Calculated properties

Task: estimate the optB88-vdW result for the (11-20) surface of Mg4PtPdGe2 [P-6m2] (8.8 Å film).
Answer: DOS near EF (about ±0.2 eV) 0.226 states/eV per atom